First-principles data

orthorhombic ZrAg₂BaTe₄ [Cmm2, no. 35]
functional: MACE-MPA-0 (machine-learned potential)
volume: 36.0 Å³/atom

rhombohedral InAg [R-3m, no. 166]
functional: PBEsol
volume: 19.9 Å³/atom

tetragonal Co₂SmGe₂ [I4/mmm, no. 139], -1.6% (001) biaxial strain
functional: MACE-MPA-0 (machine-learned potential)
volume: 16.1 Å³/atom

cubic AgRu₂Ta [Fm-3m, no. 225], at a pressure of 10 GPa
functional: PBE
volume: 15.1 Å³/atom